crystal & case & theory & remark & result \\
\hline
oxidation of SiH(GeH3)(SiH3)–GeH3 (SiGe model cluster) at the Si–Ge bond by CH3COOOH(aq) & 3 further explicit waters, etchant at 1 mol/L, one-step oxidation & ωB97M-V/SMD//B3LYP-D4 & this method missed its lab check & electronic energy of the reactant complex relative to the separated reactants -31.7 kJ/mol; electronic energy of the transition state relative to the separated reactants (Si-O forms, Ge-O forms, Si-Ge breaks, O-O breaks and H transfer) 71.3 kJ/mol; electronic energy of the product complex relative to the separated reactants -453.6 kJ/mol \\
breaking of the Si-O bond in a cluster model of SiO2, Si(OH)2F-OSiH3, on reaction with HF in the aqueous phase & 3 further explicit waters, etchant at 1 mol/L, associative path & ωB97M-V/SMD//B3LYP-D4 & this method missed its lab check & electronic energy of the reactant complex relative to the separated reactants -39.3 kJ/mol; electronic energy of the first transition state relative to the separated reactants (Si-F forms and 2 H transfers) -21.5 kJ/mol; electronic energy of the first intermediate relative to the separated reactants (adduct) -48.5 kJ/mol; electronic energy of the second transition state relative to the separated reactants (H transfer) -28.9 kJ/mol; electronic energy of the second intermediate relative to the separated reactants (adduct) -32.8 kJ/mol; electronic energy of the third transition state relative to the separated reactants (Si-O breaks) -28.5 kJ/mol \\
hydrolysis of the Si–N bond in the SiCN cluster model Si(CH3)(NH2)2-NHSiH3 by H2O in aqueous solution & 3 further explicit waters, in pure water, associative path & ωB97M-V/SMD//B3LYP-D4 & this method missed its lab check & electronic energy of the reactant complex relative to the separated reactants -35.8 kJ/mol; electronic energy of the first transition state relative to the separated reactants (Si-O forms) 22.9 kJ/mol; electronic energy of the first intermediate relative to the separated reactants (adduct) -63.4 kJ/mol; electronic energy of the second transition state relative to the separated reactants (H transfer) -8.9 kJ/mol; electronic energy of the second intermediate relative to the separated reactants (adduct) -27.7 kJ/mol; electronic energy of the third transition state relative to the separated reactants (H transfer) -19.8 kJ/mol \\
HF-promoted aqueous hydrolysis of the Si–H bond in a SiH(SiH3)2-H cluster representing silicon & 3 further explicit waters, etchant at 1 mol/L, associative path & ωB97M-V/SMD//B3LYP-D4 & this method missed its lab check & electronic energy of the reactant complex relative to the separated reactants -20.9 kJ/mol; electronic energy of the first transition state relative to the separated reactants (Si-O forms and H transfer) 85.0 kJ/mol; electronic energy of the intermediate relative to the separated reactants (adduct) 80.9 kJ/mol; electronic energy of the second transition state relative to the separated reactants (Si-H breaks and H transfer) 84.9 kJ/mol; electronic energy of the product complex relative to the separated reactants -50.6 kJ/mol \\
wet chemical oxidation of the In-As bond in InAs (cluster model InCl2(H2O)-AsH2) by aqueous H2O2 & 3 further explicit waters, etchant at 1 mol/L, multistep oxidation & ωB97M-V/SMD//B3LYP-D4 & this method missed its lab check; includes the metal's uptake of water; the metal may hold too few waters & electronic energy of the reactant complex relative to the separated reactants -47.4 kJ/mol; electronic energy of the intermediate relative to the separated reactants (with the bond whole and no new group other than water on the metal after the oxidant has split) -323.1 kJ/mol; electronic energy of the product complex relative to the separated reactants -320.8 kJ/mol \\
aqueous reaction between the HF2⁻ anion and Si(OH)3-CH2SiH3 (a cluster analogue of SiC or SiCO) that breaks the Si–C linkage & 4 further explicit waters, etchant at 1 mol/L, associative path & ωB97M-V/SMD//B3LYP-D4 & this method missed its lab check & electronic energy of the reactant complex relative to the separated reactants -55.3 kJ/mol; electronic energy of the first transition state relative to the separated reactants (Si-F forms) -1.0 kJ/mol; electronic energy of the intermediate relative to the separated reactants (adduct) -24.0 kJ/mol; electronic energy of the second transition state relative to the separated reactants (Si-C breaks and 3 H transfers) 87.7 kJ/mol; electronic energy of the product complex relative to the separated reactants -141.2 kJ/mol \\
the aqueous cleavage of the Si-Si bond of Si(OH)3-SiH3 (a cluster model of silicon) by F⁻ with NH4⁺ & 3 further explicit waters, etchant at 1 mol/L, its parts already together, associative path & ωB97M-V/SMD//B3LYP-D4 & this method missed its lab check & electronic energy of the reactant complex relative to the separated reactants -56.2 kJ/mol; electronic energy of the first transition state relative to the separated reactants (Si-F forms) -25.4 kJ/mol; electronic energy of the first intermediate relative to the separated reactants (adduct) -48.0 kJ/mol; electronic energy of the second transition state relative to the separated reactants (Si-Si breaks) -10.5 kJ/mol; electronic energy of the second intermediate relative to the separated reactants (with the bond broken and a new group on the center) -32.5 kJ/mol; electronic energy of the third transition state relative to the separated reactants (H transfer) -22.6 kJ/mol \\
hydrolytic cleavage of the Si-Si bond of Si(OH)3-SiH3 in liquid water (cluster model for Si) & 4 further explicit waters, in pure water, associative path & ωB97M-V/SMD//B3LYP-D4 & this method missed its lab check & electronic energy of the reactant complex relative to the separated reactants -45.3 kJ/mol; electronic energy of the first transition state relative to the separated reactants (Si-O forms) -9.3 kJ/mol; electronic energy of the intermediate relative to the separated reactants (adduct) -10.2 kJ/mol; electronic energy of the second transition state relative to the separated reactants (Si-Si breaks and 2 H transfers) 37.1 kJ/mol; electronic energy of the product complex relative to the separated reactants -148.2 kJ/mol \\
aqueous cleavage of the Ge-S bond of Ge(OH)3-SGeH3 (a cluster model of sulfur-passivated germanium) by HF with H3O⁺ & 3 further explicit waters, etchant at 1 mol/L, its parts already together, associative path & ωB97M-V/SMD//B3LYP-D4 & this method missed its lab check & electronic energy of the reactant complex relative to the separated reactants -49.3 kJ/mol; electronic energy of the first transition state relative to the separated reactants (Ge-F forms and H transfer) -32.4 kJ/mol; electronic energy of the first intermediate relative to the separated reactants (adduct) -38.1 kJ/mol; electronic energy of the second transition state relative to the separated reactants (H transfer) -1.2 kJ/mol; electronic energy of the second intermediate relative to the separated reactants (adduct) -16.3 kJ/mol; electronic energy of the third transition state relative to the separated reactants (Ge-S breaks) -15.5 kJ/mol \\
aqueous-phase oxidation of the germanium–hydrogen bond of GeH(GeH3)(OH)-H, a cluster representing germanium, by peroxyacetic acid & 3 further explicit waters, etchant at 1 mol/L, one-step oxidation & ωB97M-V/SMD//B3LYP-D4 & this method missed its lab check & electronic energy of the reactant complex relative to the separated reactants -36.4 kJ/mol; electronic energy of the product complex relative to the separated reactants -429.3 kJ/mol \\
the aqueous cleavage of the Si-N bond of Si(OSiH3)2(OH)-NHSiH3 (a cluster model of silicon oxynitride) by F⁻ & 3 further explicit waters, etchant at 1 mol/L, associative path & ωB97M-V/SMD//B3LYP-D4 & this method missed its lab check & electronic energy of the reactant complex relative to the separated reactants -52.9 kJ/mol; electronic energy of the first transition state relative to the separated reactants (Si-F forms) -46.0 kJ/mol; electronic energy of the first intermediate relative to the separated reactants (adduct) -66.5 kJ/mol; electronic energy of the second transition state relative to the separated reactants (H transfer) -10.1 kJ/mol; electronic energy of the second intermediate relative to the separated reactants (adduct) -21.6 kJ/mol; electronic energy of the third transition state relative to the separated reactants (H transfer) -16.8 kJ/mol \\
hydrolytic B-O cleavage of B(OH)2-OSi(OH)3 (a cluster representing borosilicate glass) by aqueous acid (H3O⁺) & 1 further explicit water, etchant at 1 mol/L, associative path & ωB97M-V/SMD//B3LYP-D4 & this method missed its lab check; with so few waters the separated reactants lie too high, so the etchant seems too reactive & electronic energy of the reactant complex relative to the separated reactants -36.9 kJ/mol; electronic energy of the first transition state relative to the separated reactants (B-O forms) -5.4 kJ/mol; electronic energy of the first intermediate relative to the separated reactants (adduct) -10.7 kJ/mol; electronic energy of the second transition state relative to the separated reactants (H transfer) 15.4 kJ/mol; electronic energy of the second intermediate relative to the separated reactants (adduct) 14.6 kJ/mol; electronic energy of the third transition state relative to the separated reactants (B-O breaks and H transfer) 19.5 kJ/mol \\